Computed values

HSE06 ΔSCF on r²SCAN geometries predicts that a defect pair of an interstitial H atom and substitutional Te in Si-I (charge +1, atom: Te with 4 Si at 2.59 to 3.08 Å, part of the defect) (remark: such values missed their lab check, which had only other elements; one k-point can split like atoms by about 0.3 eV) has a core-level Te 3d binding-energy shift (relative to Te on Si's site at charge +2) of -0.85 eV.